Relaxed structures from a DFT study of an ordered monolayer of the aminosilane C10H16F9NSi (O-H* + R-SiMe2(NMe2) → O-SiMe2R* + HNMe2, R = 1H,1H,2H,2H-perfluorohexyl) on β-Si3N4(0001) with 6.0 OH and 6.0 NH per nm²; 2 molecules per nm², 1 per cell

They can include metastable forms, forms that only their symmetry keeps from distorting, and reference structures, such as a clean host or a free molecule. Many lattices were held, and may come from another functional. Learned potentials proposed many of the starting structures, and made any amorphous part.

A slab (8 C, 9 F, 21 H, 20 N, 3 O and 16 Si atoms), relaxed in rev-vdW-DF2 with the first 20 atoms held:
77
Lattice="6.5791 3.7984 0 -6.5791 3.7984 0 0 0 42" pbc="T T F"
H 1.971 1.461 1
H 4.328 4.775 1
H 0.28 5.159 1
H -0.657 2.727 1.36
H -3.89 3.005 1.359
H -2.033 5.664 1.36
Si 1.52 2.207 2.197
N -0.203 2.392 2.197
N -4.406 2.779 2.197
N 2.193 3.798 2.197
Si 3.908 4.011 2.197
Si 1.152 5.177 2.197
N -1.97 6.225 2.197
N 1.97 1.372 3.649
Si -1.152 2.42 3.649
Si -3.908 3.586 3.649
N -2.193 3.798 3.649
N 4.406 4.818 3.649
N 0.203 5.205 3.649
Si -1.52 5.389 3.649
Si 1.512 2.205 5.109
N -0.219 2.393 5.11
N -4.391 2.788 5.107
N 2.191 3.8 5.136
Si 3.914 4.004 5.116
Si 1.153 5.189 5.112
N -1.964 6.208 5.116
N 1.966 1.379 6.566
Si -1.149 2.402 6.587
Si -3.911 3.595 6.577
N 4.411 4.794 6.586
N 0.221 5.238 6.578
Si -1.504 5.388 6.592
N -2.19 3.794 6.684
Si 1.543 2.208 8.043
N -0.141 2.411 7.965
N -4.389 2.73 8.005
N -1.999 6.231 8.037
Si 3.913 4.026 8.066
Si 1.146 5.143 8.055
N 2.207 3.791 8.19
H -3.58 2.619 8.631
H -2.524 5.597 8.66
H -0.592 2.79 8.8
H -4.686 4.182 9.209
H -0.598 5.763 9.229
O 2.068 1.349 9.358
O 4.375 4.922 9.353
O 0.173 5.16 9.384
H -1.163 3.51 11.001
H -2.948 3.604 10.99
Si 4.391 5.025 11.028
H 0.215 0.643 11.246
H 1.934 4.877 11.197
H 2.663 3.271 11.275
C -2.083 3.056 11.406
H -0.805 6.787 11.456
C 5.854 4.065 11.682
C 2.765 4.306 11.651
H -2.072 3.238 12.493
H -0.644 0.371 12.777
F 0.947 2.639 13.071
C 2.632 4.323 13.18
F 0.284 4.76 13.171
C 1.252 3.873 13.617
H 2.789 5.333 13.595
H 3.368 3.654 13.657
F -1.043 2.644 14.877
C 1.078 3.748 15.158
F 1.84 2.691 15.589
F -1.047 4.744 15.597
C -0.388 3.552 15.67
F 1.568 4.888 15.744
C -0.508 3.038 17.14
F -0.108 1.752 17.24
F -1.802 3.113 17.528
F 0.239 3.799 17.972

A slab (8 C, 9 F, 21 H, 20 N, 3 O and 16 Si atoms), relaxed in rev-vdW-DF2 with the first 20 atoms held:
77
Lattice="6.5791 3.7984 0 -6.5791 3.7984 0 0 0 42" pbc="T T F"
H 1.971 1.461 1
H 4.328 4.775 1
H 0.28 5.159 1
H -0.657 2.727 1.36
H -3.89 3.005 1.359
H -2.033 5.664 1.36
Si 1.52 2.207 2.197
N -0.203 2.392 2.197
N -4.406 2.779 2.197
N 2.193 3.798 2.197
Si 3.908 4.011 2.197
Si 1.152 5.177 2.197
N -1.97 6.225 2.197
N 1.97 1.372 3.649
Si -1.152 2.42 3.649
Si -3.908 3.586 3.649
N -2.193 3.798 3.649
N 4.406 4.818 3.649
N 0.203 5.205 3.649
Si -1.52 5.389 3.649
Si 1.512 2.203 5.109
N -0.219 2.391 5.111
N -4.389 2.786 5.106
N 2.19 3.799 5.136
Si 3.913 4.005 5.117
Si 1.153 5.188 5.111
N -1.963 6.21 5.116
N 1.972 1.375 6.561
Si -1.147 2.402 6.59
Si -3.907 3.59 6.576
N 4.403 4.8 6.586
N 0.22 5.234 6.576
Si -1.505 5.392 6.593
N -2.187 3.796 6.69
Si 1.548 2.198 8.041
N -0.138 2.388 7.968
N -4.39 2.723 8.003
N -1.994 6.244 8.038
Si 3.905 4.037 8.068
Si 1.143 5.136 8.054
N 2.202 3.783 8.191
H -3.581 2.601 8.628
H -2.52 5.61 8.66
H -0.593 2.74 8.812
H -4.661 4.16 9.176
H -0.609 5.753 9.206
O 2.091 1.326 9.343
O 4.329 4.961 9.356
O 0.166 5.159 9.378
H 0.317 1.757 11.006
Si 4.498 4.89 11.032
H -0.732 3.199 11.06
H 3.859 2.499 11.163
H 2.071 5.548 11.221
H -0.931 6.469 11.169
C -0.611 2.166 11.434
C 4.705 3.103 11.534
H -3.458 3.968 11.681
C 2.95 5.583 11.888
H -0.471 2.231 12.523
C -3.44 3.197 12.47
H 4.717 3.02 12.633
H 2.728 4.881 12.712
F -5.766 3.483 12.892
H -2.475 3.293 12.992
F 2.074 2.097 13.088
C -4.515 3.551 13.477
C -4.35 4.971 14.094
F -4.517 2.658 14.536
F 0.464 3.712 14.554
F -3.07 5.086 14.575
F -0.013 1.11 14.977
C 1.254 1.549 15.258
C 1.152 3.086 15.538
F 2.384 3.636 15.631
F -4.901 4.744 16.403
F 0.497 3.282 16.704

A slab (8 C, 9 F, 21 H, 20 N, 3 O and 16 Si atoms), relaxed in rev-vdW-DF2 with the first 20 atoms held:
77
Lattice="6.5791 3.7984 0 -6.5791 3.7984 0 0 0 42" pbc="T T F"
H 1.971 1.461 1
H 4.328 4.775 1
H 0.28 5.159 1
H -0.657 2.727 1.36
H -3.89 3.005 1.359
H -2.033 5.664 1.36
Si 1.52 2.207 2.197
N -0.203 2.392 2.197
N -4.406 2.779 2.197
N 2.193 3.798 2.197
Si 3.908 4.011 2.197
Si 1.152 5.177 2.197
N -1.97 6.225 2.197
N 1.97 1.372 3.649
Si -1.152 2.42 3.649
Si -3.908 3.586 3.649
N -2.193 3.798 3.649
N 4.406 4.818 3.649
N 0.203 5.205 3.649
Si -1.52 5.389 3.649
Si 1.512 2.203 5.108
N -0.219 2.392 5.111
N -4.39 2.785 5.106
N 2.19 3.799 5.137
Si 3.913 4.005 5.117
Si 1.152 5.187 5.113
N -1.962 6.21 5.117
N 1.973 1.375 6.558
Si -1.148 2.402 6.59
Si -3.907 3.59 6.575
N 4.403 4.8 6.586
N 0.22 5.233 6.579
Si -1.505 5.392 6.594
N -2.187 3.796 6.689
Si 1.548 2.197 8.037
N -0.138 2.386 7.968
N -4.388 2.72 8.001
N -1.992 6.244 8.039
Si 3.906 4.035 8.069
Si 1.144 5.137 8.057
N 2.201 3.782 8.193
H -3.58 2.603 8.629
H -2.517 5.61 8.663
H -0.599 2.713 8.819
H -4.649 4.157 9.167
H -0.602 5.756 9.22
O 2.1 1.324 9.33
O 4.33 4.957 9.36
O 0.173 5.162 9.389
H 0.372 1.29 11.027
Si 4.466 4.827 11.037
H 3.412 2.562 11.103
H -3.881 2.816 11.237
H -0.451 2.865 11.177
H -1.38 6.244 11.173
C -0.481 1.806 11.49
C 4.327 3.026 11.51
H 1.246 4.659 11.643
C -3.489 2.017 11.891
C 1.938 4.962 12.446
H -0.342 1.783 12.584
H 4.292 2.927 12.607
H -2.987 2.538 12.727
H 2.312 4.045 12.926
F 0.557 6.837 12.949
F -0.905 4.531 13.17
C 1.137 5.705 13.495
C 0.012 4.847 14.145
F 1.949 6.134 14.534
F 0.569 3.675 14.59
F -3.051 5.1 14.725
F -1.021 6.806 15.096
C -0.758 5.486 15.349
F -1.987 3.457 15.734
C -2.128 4.801 15.67
F 0.02 5.403 16.465
F -2.58 5.249 16.861
